DFT results

| crystal | symmetry | theory | result | experiment |
|---|---|---|---|---|
| AsTe3 | #166 | r²SCAN+rVV10 | D_calc 6.69 g cm⁻³; energy relative to competing phases 100 meV per atom; E_coh per atom 2.55 eV per atom; electronic DOS g(EF) 0.52 per eV per atom | - |
| AlAsO6Ti | #150 | hybrid DFT (HSE06) | volume per atom 9.3 Å^3/atom | - |
| NiS8W4 | #186 | DFT (r2SCAN) | D_calc 7.74 g cm⁻³; energy relative to competing phases 56 meV per atom; E_coh per atom 5.41 eV per atom | - |
| O19V12 | #2 | DFT (r2SCAN) | G 87 GPa; tensile modulus 225 GPa | - |
| EuO19Ta7 | #188 | hybrid DFT (HSE06) | calculated minimum vertical gap between the valence and conduction bands 2.75 eV | - |
| Ag2CuAsS4 | Pmn21 | hybrid DFT (HSE06) | calculated minimum vertical gap between the valence and conduction bands 1.22 eV; calculated band gap with SOC 1.21 eV | - |
| Ba4Be3N2O6Si(100) surface | #12 | r²SCAN+rVV10 | semilocal ionization energy 1.33 eV; EA (semi-local DFT) -1.71 eV | - |
| Mo13PdS26 | #147 | HSE06+D3 | net spin moment 0.00 μ_B/atom | - |
| AlAs2In3Sb2 | #17 | hybrid DFT (HSE06) | calculated electronic band gap 0.86 eV | - |
| GeNb3S6 | #193 | r²SCAN+rVV10 | D_calc 4.63 g cm⁻³; energy relative to competing phases -12 meV per atom; E_coh per atom 5.42 eV per atom; electronic DOS g(EF) 0.29 per eV per atom | GeNb3S6 (2H-NbS2 superstructure, hexagonal): density 4.64 g/cm³ (calculated from lattice parameters, X-ray) |
| CsSb6V6 | #12 | r²SCAN+rVV10 | formation energy per atom -0.33 eV per atom | - |
| Fe2NiPt2Cu | Fdd2 | DFT (r2SCAN) | D_calc 13.33 g cm⁻³; energy relative to competing phases 49 meV per atom; E_coh per atom 5.09 eV per atom; electronic DOS g(EF) 0.56 per eV per atom | - |